RuCp2 adsorbed on bare Si(111), with adatoms and rest atoms (2×2), coverage 0.65 per nm², intact by RPBE-D3//r²SCAN+rVV10 (remark: the same calculation in r2SCAN+rVV10 missed its lab check; partly dissociated, with a bond stretched by over 18%) → E_ads (negative for stable adsorption) -1.89 eV
H2 adsorbed on Ni-terminated δ-Ni2Si(100) (axes b < a < c) precovered with 11.5 H per nm², 1.05 nm² cell by RPBE//rev-vdW-DF2 (remark: the same calculation in rev-vdW-DF2 missed its lab check on clean surfaces) → adsorption energy (negative values indicate binding) -0.04 eV, adsorption energy relative to that on the clean surface (positive = destabilized) 0.33 eV
Mo(N(CH3)2)4 adsorbed on Si-terminated tetragonal MoSi2(112) precovered with 19.4 Mo per nm², 1.65 nm² cell by rev-vdW-DF2 (remark: this method missed its lab check on clean surfaces) → adsorption energy (negative values indicate binding) -5.13 eV
W(CO)6 adsorbed on bare AlN(10-10), coverage 1.08 per nm², intact by RPBE-D3//r²SCAN+rVV10 (remark: not checked against measurements; at best metastable, as a reacted form is lower in r2SCAN+rVV10; a bond of the surface opens) → E_ads (negative for stable adsorption) -3.02 eV
C2H6 on fluorinated rutile SnO2(110) (4.7 terminal F and 4.7 bridging F per nm²), coverage 0.78 per nm², intact by rev-vdW-DF2//r²SCAN+rVV10 (remark: not checked against measurements; depends on the slab's thickness) → E_ads (negative for stable adsorption) -0.18 eV
acetic acid adsorbed on α-cristobalite SiO2(101) with 4.9 Cl per nm², coverage 0.61 per nm², intact by ωB97M-V//r²SCAN+rVV10 (remark: not checked against measurements) → E_ads (negative for stable adsorption) -0.48 eV
dicobalt hexacarbonyl tert-butylacetylene adsorbed on bare InP(110), coverage 0.68 per nm², intact by ωB97M-V//r²SCAN+rVV10 (remark: the same calculation in r2SCAN+rVV10 missed its lab check) → E_ads (negative for stable adsorption) -1.03 eV
atomic Br adsorbed on Si-terminated tetragonal WSi2(112) precovered with 14.5 Si per nm², 1.24 nm² cell by r²SCAN+rVV10//rev-vdW-DF2 (remark: the same calculation in rev-vdW-DF2 missed its lab check on clean surfaces; the search may have missed a lower arrangement of the layer) → adsorption energy (negative values indicate binding) -3.45 eV, adsorption energy relative to that on the clean surface (positive = destabilized) -0.03 eV
CH3/Mo(321) with 1.8 acac nm⁻² preadsorbed, 1.67 nm² cell, acac: acetylacetonate by r²SCAN+rVV10//rev-vdW-DF2 (remark: the same calculation in rev-vdW-DF2 missed its lab check on clean surfaces; the layer has a lower arrangement that the search missed) → adsorption energy (negative values indicate binding) -2.80 eV
MoOCl4* on Si-terminated Mo3Si(110) precovered by CH3* at 5.9 nm⁻², 1.35 nm² cell by rev-vdW-DF2 (remark: this method missed its lab check on clean surfaces; the layer rearranges into a higher form than its reference, and a lower one may exist) → adsorption energy (negative values indicate binding) -2.34 eV, adsorption energy relative to that on the clean surface (positive = destabilized) 1.14 eV
CH4 adsorbed on diamond(111), with one H on each top C atom, coverage 1.14 per nm², intact by HSE06-D3//r²SCAN+rVV10 (remark: not checked against measurements) → E_ads (negative for stable adsorption) -0.13 eV
SiH(NMe2)3 adsorbed on fluorinated bixbyite In2O3(111), with 3.4 bridging F per nm², coverage 0.56 per nm², intact by ωB97M-V//r²SCAN+rVV10 (remark: not checked against measurements; at best metastable, as a reacted form is lower in r2SCAN+rVV10; a bond of the surface opens) → E_ads (negative for stable adsorption) -1.94 eV
GaMe3 adsorbed on hydroxylated α-Al2O3(1-102), with 4.1 terminal OH and 4.1 bridging OH per nm², coverage 0.82 per nm², intact by r²SCAN+rVV10 (remark: not checked against measurements) → E_ads (negative for stable adsorption) -1.32 eV
Zr(NMe2)4 adsorbed on bare Al(111), coverage 0.91 per nm², intact by rev-vdW-DF2 (remark: the same calculation in r2SCAN+rVV10 missed its lab check) → E_ads (negative for stable adsorption) -1.92 eV
NF3 adsorbed on bare In0.5Ga0.5As(110), coverage 0.69 per nm², intact by rev-vdW-DF2//r²SCAN+rVV10 (remark: the same calculation in r2SCAN+rVV10 missed its lab check; the alloy is an ordered stand-in; at best metastable, as a reacted form is lower in r2SCAN+rVV10) → E_ads (negative for stable adsorption) -0.15 eV
SiCl4 adsorbed on Si-terminated NbSi2(10-12) precovered with 6.5 Br per nm², 1.53 nm² cell by optB88-vdW//rev-vdW-DF2 (remark: the same calculation in rev-vdW-DF2 missed its lab check on clean surfaces; the surface itself rearranges) → adsorption energy (negative values indicate binding) -0.49 eV, adsorption energy relative to that on the clean surface (positive = destabilized) 0.03 eV
trisilylamine adsorbed on hydroxylated β-Ga2O3(010), with 5.8 terminal OH and 5.8 bridging OH per nm², coverage 0.73 per nm², intact by ωB97M-V//r²SCAN+rVV10 (remark: not checked against measurements) → E_ads (negative for stable adsorption) -0.83 eV
Si2H6 adsorbed on Ni/Si-terminated NiSi(111) precovered with 1.9 dmap per nm², 1.54 nm² cell, dmap: 1-dimethylamino-2-propoxide by RPBE//rev-vdW-DF2 (remark: the same calculation in rev-vdW-DF2 missed its lab check on clean surfaces; an adsorbed state may be short-lived; the layer has a lower arrangement that the search missed) → adsorption energy (negative values indicate binding) 0.47 eV
EtSH adsorbed on Ge(100)-(2×1), with one SH and one H on each dimer, and every SH on the same side of the row, coverage 0.78 per nm², intact by rev-vdW-DF2//r²SCAN+rVV10 (remark: not checked against measurements) → E_ads (negative for stable adsorption) -0.39 eV
CH3CCH adsorbate on the Si/Ti-terminated Ti5Si3(0001) facet by RPBE//rev-vdW-DF2 (remark: the same calculation in rev-vdW-DF2 missed its lab check; the program warned about an electronic state) → adsorption energy (negative values indicate binding) -3.19 eV, formation energy w.r.t. CH4(g) + H2(g) 1.78 eV
pyridine adsorbed on amorphous Si3N4 with 4.3 F and 4.3 NH per nm², coverage 0.86 per nm², intact by rev-vdW-DF2//r²SCAN+rVV10 (remark: not checked against measurements; one small patch, and a learned potential made the glass; the surface is metastable, as it has a lower form) → E_ads (negative for stable adsorption) -0.93 eV
Rh(hfac)(CO)2 adsorbed on Rh(211) precovered with 5.6 CH3 per nm², 1.78 nm² cell, hfac: hexafluoroacetylacetonate by optB88-vdW//rev-vdW-DF2 (remark: the same calculation in rev-vdW-DF2 missed its lab check on clean surfaces) → adsorption energy (negative values indicate binding) -1.82 eV, adsorption energy relative to that on the clean surface (positive = destabilized) 2.10 eV
Cl/RhAl(110) (Al/Rh termination, I precoverage 4.9 nm⁻²), 1.01 nm² cell by optB88-vdW//rev-vdW-DF2 (remark: the same calculation in rev-vdW-DF2 missed its lab check on clean surfaces) → adsorption energy (negative values indicate binding) -3.01 eV, adsorption energy relative to that on the clean surface (positive = destabilized) 0.49 eV
Ir(C2H4)2(2,4-pentanedionate) adsorbed on Ir(111) with a precoverage of 7.4 Si per nm², 1.61 nm² cell, acac: acetylacetonate by rev-vdW-DF2 (remark: this method missed its lab check on clean surfaces) → adsorption energy (negative values indicate binding) -3.14 eV
Cl2 adsorbed on fluorinated bixbyite Y2O3(111) with 3.1 bridging F per nm², coverage 0.52 per nm², intact by HSE06-D3//r²SCAN+rVV10 (remark: not checked against measurements; partly dissociated, with a bond stretched by over 18%; at best metastable, as a reacted form is lower in r2SCAN+rVV10) → E_ads (negative for stable adsorption) -0.71 eV
Ti(N(CH3)2)2Cl2 adsorbed on Si/Ti-terminated C54-TiSi2(131) (axes a < b < c) by rev-vdW-DF2 (remark: this method missed its lab check) → adsorption energy (negative values indicate binding) -3.30 eV, formation energy (reference states: Ti(s), CH4(g), NH3(g), HCl(g), H2(g)) -3.26 eV
AlH(N(CH3)2)2 adsorbed on NiAl(100) terminated by aluminum by r²SCAN+rVV10//rev-vdW-DF2 (remark: the same calculation in rev-vdW-DF2 missed its lab check) → adsorption energy (negative values indicate binding) -3.70 eV, formation energy taking Al(s), CH4(g), NH3(g) and H2(g) as the reference states 0.52 eV
MgCp2 adsorbed on bare RuAl(110), coverage 1.00 per nm², intact by r²SCAN+rVV10 (remark: this method missed its lab check; partly dissociated, with a bond stretched by over 18%; at best metastable, as a reacted form is lower in r2SCAN+rVV10) → E_ads (negative for stable adsorption) -2.15 eV
RuCp2 adsorbed on hydroxylated monoclinic ZrO2(-111), with 2.3 terminal OH, 2.3 bridging OH and 2.3 H2O per nm², coverage 0.75 per nm², intact by HSE06-D3//r²SCAN+rVV10 (remark: not checked against measurements) → E_ads (negative for stable adsorption) -0.94 eV
Co(tmeda)Cl2 adsorbed on Si-terminated CoSi2(111), tmeda: tetramethylethylenediamine by optB88-vdW//rev-vdW-DF2 (remark: the same calculation in rev-vdW-DF2 missed its lab check; some starts fell apart, so it may be short-lived) → adsorption energy (negative values indicate binding) -2.35 eV, formation energy (reference states: Co(s), CH4(g), NH3(g), HCl(g), H2(g)) 2.47 eV
Ru(acac)3 adsorbed on amorphous HfO2 with 6.7 OH per nm², coverage 0.42 per nm², intact by ωB97M-V//r²SCAN+rVV10 (remark: not checked against measurements; partly dissociated, with a bond stretched by over 18%; one small patch, and a learned potential made the glass) → E_ads (negative for stable adsorption) -1.94 eV
CH3OH adsorbed on Ru(0001) precovered with 1.3 cod per nm², 1.59 nm² cell, cod: 1,5-cyclooctadiene by r²SCAN+rVV10//rev-vdW-DF2 (remark: the same calculation in rev-vdW-DF2 missed its lab check on clean surfaces) → adsorption energy (negative values indicate binding) -0.74 eV